transition-state theory on rev-vdW-DF2//r2SCAN+rVV10 predicts that the reaction Ru(tmm)(CO)3 → Ru(tmm)(CO)2* + CO (Ru(tmm)(CO)3 = tricarbonyl(trimethylenemethane)ruthenium) on amorphous HfO2 with 6.7 × 10¹⁴ F atoms/cm² (lateral cell area 1.19 nm², under 10 Pa of gas) (remark: this method missed its lab check on sticking probabilities; one patch of a glass that a learned potential made; the slab has a lower form) has a lg(r_net / s⁻¹) per site, competing pathways excluded, T = 150 °C of -12.5, a lg(r_net / s⁻¹) per site, competing pathways excluded, T = 250 °C of -10.3, a lg(r_net / s⁻¹) per site, competing pathways excluded, T = 350 °C of -8.8 and a lg(r_net / s⁻¹) per site, competing pathways excluded, T = 450 °C of -7.7.